First-principles data

Si on Hf's site near the interface of monoclinic HfO2(001) on amorphous SiO2 (1.3 Å into monoclinic HfO2 from interface 1, site bonded to 7 O) was studied in HSE06 (remark: one site in one model), where its net spin magnetic moment in charge state -1 equals 1 μB, its Si–O bond length, the shortest bond of the Si atom, in charge state -1 equals 1.630 angstrom, its net atomic charge on the Si atom from IAO population analysis, charge state -1 equals 1.31 e and its Hirshfeld spin population of the most spin-polarized atom, Si, charge state -1 equals 0.57 μB. α-Ga2O3 (R-3c) with Ti on 6.25% of the Ga sites (2.6×10²¹ cm⁻³) (periodic array of neutral dopants, at the undoped r2SCAN lattice, site symmetry 1, no spin-orbit coupling) was studied in r2SCAN (remark: not checked against measurements; another form is close in energy, and other methods may prefer it; one dopant per cell can't show mixed charge states), where its number of itinerant carriers in the host bands per dopant equals 0.00.